With HSE06 ΔSCF on r2SCAN+rVV10 geometries, we obtain for a Cl atom (in Cl2Mo; bonded to Mo; Cl-Mo 2.24 Å) of the adsorbed product of the step O-H* + (O)2MoCl3* → (O)3MoCl2* + HCl (earlier: MoCl5 binds at O-H and loses Cl as HCl, then the grafted group loses Cl as HCl to another O-H) on non-crystalline SiO<sub>2</sub> carrying 4.1 OH per nm² of surface (coverage 0.69 per nm²) (remark: not checked against measurements; one small patch, and a learned potential made the glass; the surface is metastable, as it has a lower form; the product may have lower forms) a Cl 2p3/2 core-electron binding energy shift (ΔCEBE) relative to Cl bound to H in an isolated HCl molecule of -1.89 eV.

With r2SCAN ΔSCF on r2SCAN+rVV10 geometries, we obtain for a Cl atom (bonded to Al; accepting 2 H bonds from O) of intact adsorbed AlMe2Cl on a-Si<sub>2</sub>N<sub>2</sub>O carrying 1.7 NH<sub>2</sub>, 3.4 OH and 3.4 NH groups per square nanometre (coverage 0.85 per nm²) (remark: not checked against measurements; one small patch, and a learned potential made the glass; the surface is metastable, as it has a lower form) a ΔBE Cl 2p3/2 vs. gaseous AlMe2Cl reference (Cl bonded to Al) of -1.41 eV, an initial-state part of the Cl 2p3/2 shift (relative to Cl bonded to Al in gaseous AlMe2Cl) of -0.39 eV and a final-state (screening) part of the Cl 2p3/2 shift (relative to Cl bonded to Al in gaseous AlMe2Cl) of -1.02 eV.

With HSE06 ΔSCF on r2SCAN+rVV10 geometries, we obtain for a Cl atom (bonded to 2 Hf of the surface) of reacted AlCl3 (split into AlCl2 (on Hf and O) and Cl (on Hf)) on clean monoclinic HfO<sub>2</sub>(001) surface (coverage 0.95 per nm²) (remark: not checked against measurements; the surface is metastable, as it has a lower form; other products may be lower) a Cl 2p3/2 core-electron binding energy shift (ΔCEBE) relative to Cl bound to Al in an isolated AlCl<sub>3</sub> molecule of -1.56 eV.

Calculations on a Cl atom (in Cl4W; bonded to W, and to Co of the surface; one of 2 alike) of reacted WCl6 (split into Cl4W (on Co) and 2 × Cl (on Co)) on pristine cobalt (0001) substrate (coverage 1.19 per nm²) with PBEsol ΔSCF on r2SCAN+rVV10 geometries (remark: not checked against measurements; other products may be lower) yield a Cl 2p3/2 binding energy shift relative to Cl bonded to W in gas-phase WCl<sub>6</sub> (work function of the adsorbate-free surface added) of -1.94 eV.

Calculations on a Cl atom (in ClMoO2; bonded to Mo) of reacted MoO2Cl2 (split into ClMoO2 (on Si) and Cl (on Si)) on bare 2×2 adatom–rest-atom reconstructed (111) face of Si (coverage 0.65 per nm²) with PBEsol ΔSCF on r2SCAN+rVV10 geometries (remark: not checked against measurements; the real surface's full reconstruction is left out; other products may be lower) yield a Cl 2p3/2 core-electron binding energy shift (ΔCEBE) relative to Cl bound to Mo in an isolated MoO<sub>2</sub>Cl<sub>2</sub> molecule of -3.06 eV.

With r2SCAN ΔSCF on r2SCAN+rVV10 geometries, we obtain for a Cl atom (bonded to Zr, and to Ga of the surface; one of 2 alike) of intact adsorbed ZrCl4 on pristine GaAs(110) (coverage 0.74 per nm²) (remark: not checked against measurements) a Cl 2p3/2 core-electron binding energy shift (ΔCEBE) relative to Cl bound to Zr in an isolated ZrCl<sub>4</sub> molecule of -2.15 eV, an initial-state term of ΔE<sub>B</sub>(Cl 2p3/2) relative to Cl attached to Zr in ZrCl<sub>4</sub> gas of -0.18 eV and a final-state term of ΔBE(Cl 2p3/2) vs. gas-phase ZrCl<sub>4</sub> (reference Cl bonded to Zr) of -1.97 eV.

Calculations on a Cl atom (bonded to 3 Pt of the surface) of the adsorbed product of the step BCl3 → BCl2* + Cl* on pristine platinum (111) substrate (coverage 0.94 per nm²) with r2SCAN ΔSCF on r2SCAN+rVV10 geometries (remark: not checked against measurements; the program warned about the relaxation's electronic state; the product may have lower forms) yield a Cl 2p3/2 binding energy shift relative to Cl bonded to B in gas-phase BCl<sub>3</sub> (work function of the adsorbate-free surface added) of -2.65 eV, a Cl 2p3/2 BE shift, initial-state part (adsorbate-free surface WF added, reference: Cl bonded to B in gas-phase BCl<sub>3</sub>) of 1.30 eV and an electronic relaxation part of the work-function-corrected chlorine 2p3/2 XPS shift vs. Cl attached to B in BCl<sub>3</sub> vapour (Φ of the adsorbate-free surface added) of -3.95 eV.

Calculations on a Cl atom (in AlCl2; bonded to Al; accepting an H bond from O) of the adsorbed product of the step O-H* + AlCl3 → O-AlCl2* + HCl on hydroxylated bixbyite In2O3(111), with 3.4 bridging OH per nm² (coverage 0.56 per nm²) with HSE06 ΔSCF on r2SCAN+rVV10 geometries (remark: not checked against measurements; the product may have lower forms) yield a Cl 2p3/2 core-electron binding energy shift (ΔCEBE) relative to Cl bound to Al in an isolated AlCl<sub>3</sub> molecule of -2.79 eV.

Calculations on a Cl atom (bonded to Si; one of 2 alike) of intact adsorbed SiCl4 on AlN(10-10) with one NH<sub>2</sub> adsorbed at each top-layer Al site and one H at each top-layer N site (coverage 1.08 per nm²) with r2SCAN ΔSCF on r2SCAN+rVV10 geometries (remark: not checked against measurements) yield a Cl 2p3/2 core-electron binding energy shift (ΔCEBE) relative to Cl bound to Si in an isolated SiCl<sub>4</sub> molecule of -4.59 eV, an initial-state term of ΔE<sub>B</sub>(Cl 2p3/2) relative to Cl attached to Si in SiCl<sub>4</sub> gas of -3.36 eV and a final-state term of ΔBE(Cl 2p3/2) vs. gas-phase SiCl<sub>4</sub> (reference Cl bonded to Si) of -1.23 eV.

Calculations on a Cl atom (in Cl2OW; bonded to W) of reacted WOCl4 (split into Cl2OW (on Rh) and 2 × Cl (on Rh)) on pristine rhodium (111) substrate (coverage 1.01 per nm²) with PBEsol ΔSCF on r2SCAN+rVV10 geometries (remark: not checked against measurements; other products may be lower) yield a Cl 2p3/2 binding energy shift relative to Cl bonded to W in gas-phase WOCl<sub>4</sub> (work function of the adsorbate-free surface added) of -2.03 eV.

Calculations on a Cl atom (bonded to Zr of the surface) of reacted SiMe3Cl (split into C3H9Si (on O) and Cl (on Zr)) on surface-fluorinated monoclinic ZrO<sub>2</sub>(001) bearing 7.5 bridging fluorine atoms per square nanometer (coverage 0.93 per nm²) with PBEsol ΔSCF on r2SCAN+rVV10 geometries (remark: not checked against measurements; other products may be lower) yield a Cl 2p3/2 binding energy minus that of Cl bonded to Si in gaseous SiMe3Cl of -1.83 eV.

Calculations on a Cl atom (in Cl3Zr; bonded to Zr, and to La of the surface; accepting 2 H bonds from O; one of 2 alike) of the adsorbed product of the step O-H* + ZrCl4 → O-ZrCl3* + HCl on hydroxyl-covered hexagonal La<sub>2</sub>O<sub>3</sub>(0001) bearing 10.0 OH groups per square nanometer (coverage 0.83 per nm²) with HSE06 ΔSCF on r2SCAN+rVV10 geometries (remark: not checked against measurements; one of several forms of this termination; the surface is metastable, as it has a lower form; the product may have lower forms; a little less sure, as it converged slowly) yield a Cl 2p3/2 core-electron binding energy shift (ΔCEBE) relative to Cl bound to Zr in an isolated ZrCl<sub>4</sub> molecule of -3.75 eV.